First-principles data

DFT-r2SCAN gives an O atom (bonded to 3 Ga; 3.17 Å from the defect) at an O vacancy holding one H (charge -1; as H on metal; the missing O was bonded to 3 Ga; nearest metals Ga at 1.9 Å, Ga at 2.1 Å, Ga at 2.2 Å, Ga at 3.2 Å and Ga at 3.3 Å) in amorphous In-Ga oxide (In:Ga = 1:5) (remark: not checked against measurements; a learned potential made the glass; metals trap two of the electrons, and in HSE06 such forms are almost never as stable as charge +1; without the cell's charged background, about 0.2 eV higher per unit of positive charge; with the core hole its sign may differ) an initial-state chemical shift of the O 1s binding energy from its mean in the defect-free film of -0.39 eV and an O 1s BE shift (initial state only, same atom, defective minus pristine) of -0.27 eV.

transition-state theory on RPBE with r²SCAN+rVV10's prefactor predicts that a single Ru atom adsorbed at an A-type, square-microfaceted step of Au(111) (remark: the same calculation in r2SCAN+rVV10 missed its lab check on barriers; the adatom is metastable, as it's lower once it enters or rearranges the surface; the prefactor is assumed, and may be tenfold off; only a scale, as the barrier is under 3 kT) has a rate constant k(25 °C) per path for descent of the step by the exchange mechanism of 1.9e+12 s⁻¹, a rate constant k(100 °C) per path for descent of the step by the exchange mechanism of 1.9e+12 s⁻¹, a rate constant k(250 °C) per path for descent of the step by the exchange mechanism of 2e+12 s⁻¹ and a rate constant k(400 °C) per path for descent of the step by the exchange mechanism of 2.1e+12 s⁻¹.

r²SCAN+rVV10 on rev-vdW-DF2 geometries gives an ordered monolayer of the thiol C12H26S (R-SH → RS* + H*, R = dodecyl, H* on a surface anion) on bare tetragonal SrTiO3(001), TiO2-ended (grafting density 3.3 molecules/nm², 1 per simulation cell) (remark: not checked against measurements) an energy of reaction per attached molecule starting from the unfunctionalised substrate and the gas (negative if downhill) of -2.03 eV.

DD-PBE0 on HSE06 geometries gives Be on Si's site next to Ge on Si's site in 4H-SiC (space group P63mc) (4H polytype, charge -1, spin 1/2, on the hexagonal site of Si and the hexagonal site of Si, about C1 symmetry, nucleus: C with 4 Si at 1.89 to 1.90 Å, 2.96 Å from the atom with the most spin) a carbon-13 contact hyperfine coupling of 10.4 MHz, an axial component b of the carbon-13 hyperfine tensor (A∥ = a + 2b) of 7.84 MHz and a Voronoi spin population of the atom of 0.068 electrons.

rev-vdW-DF2 gives bond scission in Ru(CO)4* to give Ru(CO)3* and CO* on Al-terminated RuAl(100) with a pre-existing H adlayer of 13.0 atoms per nm² (1.07 nm² of surface per periodic cell) (remark: the saddle has no imaginary mode on a rigid slab; the layer rearranges into a higher form than its reference, and a lower one may exist) a Ru-C separation at the saddle point for the dissociating bond of 2.87 Å, a q_Bader(ads) at the TS of -2.56 e and a ZPE correction to the forward barrier of -0.02 eV.

DFT-r2SCAN predicts that a Ga atom (bonded to 5 O; to 6 O without the defect; 2.46 Å from the defect) at an O vacancy holding one H (charge +1; as H on metal; the missing O was bonded to 1 In, 1 Ga and 2 Zn; nearest metals Zn at 1.9 Å, Zn at 1.9 Å, In at 2.2 Å, Ga at 2.5 Å and Ga at 3.6 Å) in amorphous In-Ga-Zn oxide (In:Ga:Zn = 1:4:1) (remark: not checked against measurements; a learned potential made the glass; without the cell's charged background, about 0.2 eV higher per unit of positive charge; with the core hole its sign may differ) has an initial-state chemical shift of the Ga 1s binding energy from its mean in the defect-free film of 0.39 eV and a Ga 1s BE shift (initial state only, same atom, defective minus pristine) of 0.05 eV.

binary-encounter-Bethe (BEB) theory on G0W0 levels//ωB97X-D3(BJ) gives gaseous SeH(hmds) (name: (bis(trimethylsilyl)amido)hydridoselenium) (remark: not checked against measurements) a Maxwellian electron-impact ionization rate coefficient at Te = 2 eV of 1e-15 m³/s, a Maxwellian electron-impact ionization rate coefficient at Te = 3 eV of 7.7e-15 m³/s, a Maxwellian electron-impact ionization rate coefficient at Te = 5 eV of 4.9e-14 m³/s and a Maxwellian electron-impact ionization rate coefficient at Te = 10 eV of 2.5e-13 m³/s.

LAK on r²SCAN geometries predicts that a Ga atom (bonded to 4 O; 3.86 Å from the defect) at an O vacancy holding one H (charge -1; as H on metal; the missing O was bonded to 3 In and 1 Ga; nearest metals Ga at 1.5 Å, In at 2.4 Å, In at 2.4 Å, In at 2.5 Å and Ga at 3.6 Å) in a-In-Ga-O (cation ratio In:Ga = 1:1) (remark: such values missed their lab check; a learned potential made the glass; it may ionize in a larger cell; metals trap two of the electrons, and in HSE06 such forms are almost never as stable as charge +1) has a ⁷¹Ga C_Q of 15.3 MHz.